r2SCAN meta-GGA gives CsI2In [R-3m, #166] (remark: without LO-TO splitting) a highest zone-center phonon of 70 cm⁻¹.

rev-vdW-DF2 predicts that GeIr2Zn [Fm-3m, #225] has a density of states within about 0.2 eV of the Fermi level of 0.392 states/eV per atom, a mean Fermi velocity of 3.789 10⁵ m/s, a shear modulus (Hill average) of 43.71 GPa, a Young's modulus (Hill average) of 123.1 GPa, an elastic constant C11 of 258.3 GPa and an elastic constant C12 of 207.7 GPa.

HSE06 hybrid DFT predicts that BC2Ta6Zr3 [C2/m, #12] has a theoretical band gap of 0.00 eV.

DFT (PBEsol) gives zinc-blende GaN a bulk modulus of 188 GPa. Experimentally, GaN (wurtzite, P63mc) has a bulk modulus of 195 GPa.

PET-OMat-S (machine-learned potential) predicts that BiHfTi2 [P4/mmm, #123] (using the Ti2TaBi cell parameters) has a lowest optical phonon at the zone centre (negative if imaginary) of 102.4 cm⁻¹.

r2SCAN meta-GGA predicts that Au2MgSr [P4/mmm, #123] has a resistivity times mean free path, ρλ (along c) of 11.16 10⁻¹⁶ Ω m².

HISS predicts that RhTa5 [Cmmm, #65] has a volume of 17.1 Å³ per atom.

r2SCAN+D3(BJ)+SOC predicts that FH2Li3 [P-3m1, #164] has an electron effective mass of 0.51 electron masses.

r2SCAN meta-GGA predicts that BSb2Ti6 [P-62m, #189] (remark: doubtful) has a phonon-limited resistivity at 300 K of 70.2 μΩ cm.

DFT (PBEsol) gives ScBiSe3 [P21/m] a lattice constant a of 6.642 Å, a lattice constant b of 3.952 Å, a lattice constant c of 10.52 Å, a density of 6.015 g/cm³, a mean distance to the nearest neighbour of 2.715 Å and a β of the conventional cell of 101.1 °.

r2SCAN meta-GGA gives Sc2NiIn [P4/mmm] a density of states within about 0.2 eV of the Fermi level of 0.533 states/eV per atom and a mean Fermi velocity of 5.156 10⁵ m/s.

DFT-LDA gives AgO4SbZn [I-4, #82] (using the AgZnAsO4 cell parameters) a density of states within about 0.2 eV of the Fermi level of 0.243 states/eV per atom.